α-cristobalite SiO2(101) with 4.9 Q³ silanols/nm², C atom (in C8H22HfN3; bonded to 2 H, N and C; one of 4 alike) of the adsorbed product of the step O-Hf(NEt2)3* + NH3 → O-Hf(NH2)(NEt2)2* + HNEt2 (earlier: Hf(NEt2)4 binds at O-H and loses NEt2 as HNEt2), adsorption density 0.61 nm⁻²; PBEsol ΔSCF on r2SCAN+rVV10 geometries (remark: its lab check passed, but had no case like this; the product may have lower forms); C 1s binding energy (referenced to the vacuum level of the adsorbate-free surface, calibrated to one measured line): 290.77 eV
clean mixed-dimer InP(001)-(2×4) surface, neutral Be atom on In's site, lateral cell area of 2.77 nm²; HSE06-D3(BJ)//r2SCAN+rVV10 (remark: r2SCAN+rVV10 missed its lab check); ΔE_seg(L6→L1, the top layer), negative for favourable segregation: 0.73 eV; segregation energy from the sixth atomic layer to the second atomic layer (a fourfold site next to two cations) (negative if favourable): 0.15 eV; segregation energy from the sixth atomic layer to the second atomic layer (a threefold site next to one cation) (negative if favourable): 0.02 eV; ΔE(6→4), negative when favorable: -0.19 eV
bare C54-TiSi2(001), inhibitor layer of acetylacetone (enol) (bound by Hacac → C5H7O2* + H*), 1.57 nm² cell; optB88-vdW//r2SCAN+rVV10 (remark: r2SCAN+rVV10 missed its lab check on layers' densities and losses; the slab has a lower form); maximum coverage before sites run out or added molecules gain over 1.7 eV less than the first: 2.6 molecules per nm²
W (Im-3m), free-standing 0.86 nm diameter [111] nanowire, 10 atoms per repeat; DFT-r2SCAN; Fermi-level DOS per atom: 1.03 states/(eV atom)
antimony-doped Si3Ge (P-4m2) containing 7.5×10²⁰ cm⁻³ of substitutional Sb_Si (2.08% of that sublattice), ordered alloy, periodic array of neutral dopants, site beside 2 Si and 2 Ge, at the undoped r2SCAN lattice, site symmetry mm2, no spin-orbit coupling; DFT-r2SCAN (remark: not checked against measurements; another form is close in energy, and other methods may prefer it); energy of the conduction valley at 0.33 of the way from Γ to Z relative to the band edge (undoped host): 0.189 eV; change on doping in the energy of the conduction valley at 0.33 of the way from Γ to Z relative to the band edge: -0.009 eV
HF + Si(NH2)3(NHSi(NH2)3) → SiF(NH2)3 + Si(NH2)4 (in water), pure water as a continuum only, non-dissociated solutes at 1 mol/L; DLPNO-CCSD(T)/CBS//B3LYP-D4 plus ωB97M-V/SMD solvation (remark: checked against only a few measurements; the continuum hydrates HF too weakly); Gibbs free energy of reaction at 25 °C: -87.9 kJ/mol
zinc blende GaN with Sc on 33.3% of the cation sites, stress-free, one quasi-random Ga32Sc16N48 cell; r2SCAN+rVV10; volume per cation: 24.56 Å³
delta-AuSn (#194); r2SCAN + SOC + Boltzmann transport (remark: the same calculation in r2SCAN missed its lab check); phonon-limited electrical resistivity along a at 295 K: 11.6 micro-ohm cm; ρc(295 K), phonon-limited: 16.2 micro-ohm cm; directionally averaged electron-phonon resistivity at 295 K: 12.8 micro-ohm cm
SiH3Br* dissociation to SiH2Br* + H* over Si-terminated TiSi(210) (lattice constants b < c < a); r2SCAN+rVV10//rev-vdW-DF2 (remark: not checked against measurements); ΔrE for separately adsorbed species: 0.06 eV
m-hafnium oxide, interstitial Rh, charge +1, atom: Rh with 4 O at 2.04 Å and 2 Hf at 2.51 Å, part of the defect; DFT-r2SCAN; net Bader charge on Rh in the ground state: 0.46 e
surface reaction Ru(CH3)Cl3* + H* → RuCl3* + CH4* on the Al-terminated RuAl(100) surface; RPBE//rev-vdW-DF2 (remark: this method puts whole depositions too far uphill; a bond is so stretched that an adsorbate may be little more than its pieces); ΔrE for separately adsorbed species: -0.17 eV
the gas-phase dissociative ionization e⁻ + GaMe2(OEt) → GaMe(OEt)⁺ + CH3 + 2 e⁻; ωB97M-V//ωB97X-D3(BJ) (remark: not checked against measurements); thermodynamic threshold (T = 0 K): 9.60 eV
the reaction Al(N(CH3)2)(acac)* → Al(acac)* + N(CH3)2* on Al-terminated θ-CuAl2(001), acac: acetylacetonate; rev-vdW-DF2 (remark: this method missed its lab check); energy barrier for the surface reaction from the adsorbed initial state: 1.11 eV
hexagonal wurtzite Al0.67Sc0.33N having Be on 6.25% of its cation sites and compensating vacancies on 2.08% of its N sites, unstressed, disorder represented by a single Al29Sc16Be3N47 quasirandom cell; DFT (LDA) (remark: the same calculation in r2SCAN+rVV10 missed its lab check); thickness-extensional coupling factor squared, k_t²: 26.9 %
dissociative electron capture by gaseous RhFCl2 to give RhFCl + Cl⁻; ωB97M-V//ωB97X-D3(BJ) (remark: not checked against measurements); thermodynamic threshold (T = 0 K): -1.71 eV
gaseous BrF3, name: bromine trifluoride; ωB97M-V//ωB97X-D3(BJ); Br 4p character of the vertically ionized orbital: 56 %; F 2p character of the vertically ionized orbital: 43 %; RMS radius of the orbital vacated by vertical ionization: 1.5 angstrom